Q: What does PBE give for strontium thioaluminate (SrAl2S4) (I-4)?
A: The mass per unit volume is 2.57 g/cc, the energy above the convex hull of competing phases is 54 meV per atom and the atomization energy per atom is 4.38 eV atom⁻¹.

Task: estimate the r²SCAN result for InGaTe2 (C2/m).
Answer: mass per unit volume 5.27 g/cc, energy above the convex hull of competing phases 19 meV per atom and atomization energy per atom 2.89 eV atom⁻¹